With r²SCAN+SOC, we obtain for a Bi_As center in Rh₂AsSb [P2₁/c, No. 14] (25% Bi) a density of states within about 0.4 eV of the Fermi level of 0.440 states/eV per atom. Calculations on a neutral Pd_Ca center in calcium palladium indium antimonide Ca₂Pd₄InSb₃ [P-4m2, No. 115] (30-atom cell) with BEEF-vdW yield a density of states within about 0.4 eV of the Fermi level of 0.497 states/eV per atom. With r²SCAN, we obtain for a sheet of CaTlTeI [R3m] (2 layers) (remark: doubtful) an electron affinity of 5.2 eV. With PBEsol+SOC, we obtain for VCo3Ni4 [I4/mmm] a net magnetic moment of 0.6 μB/atom. With GGA-PBEsol, we obtain for a (11-20)-oriented Sc₂SbS surface [R3m, No. 160] (9.3 Å film) a work function of 3.9 eV. With GGA-PBEsol, we obtain for a (10-10)-oriented wurtzite cadmium telluride surface (7.9 Å film) an electron affinity of 3.9 eV. As measured, CdTe (F-43m) has an electron affinity of 4.28 eV (p-type). With HSE, we obtain for a neutral v_V center in cesium vanadium iodide CsVI₃ [P6₃/mmc, No. 194] (30-atom cell) (remark: not the ground state) a mean outward shift of the defect site's first shell of neighbours of 0.219 Å and a largest shift of a host atom of 0.318 Å. Calculations on a neutral V_P center (5-fold site) in In₂PSb [P-1, No. 2] (36-atom cell) with GAM yield a density of states within about 0.4 eV of the Fermi level of 0.331 states/eV per atom. Calculations on a P_Si center (site 1 of 5) in Ge₈Si₅C₃ [Cm, No. 8] (1 in 15) with DFT-LDA yield a density of states within about 0.4 eV of the Fermi level of 0.167 states/eV per atom. Calculations on Pb5S3Se2 [I4/mmm] with GGA-PBEsol yield a volume of 27 Å³/atom. Calculations on the (101) surface of GdAg2 [I4/mmm] (13.7 Å film) with r²SCAN yield a density of states within about 0.2 eV of the Fermi level of 0.583 states/eV per atom, a spin polarisation near the Fermi level of 9.08 % and a largest spin moment on one atom of 7.325 μB. With DD-r²SCANH, we obtain for a neutral V_Al center (site 1 of 3) in Al₆PAs₅ [C2, No. 5] (48-atom cell) a calculated widest gap near the Fermi level of 1.025 eV, a calculated gap between filled and empty levels of 0.905 eV, a net spin moment of the cell of 3 μB and a largest spin moment on one atom of 0.321 μB.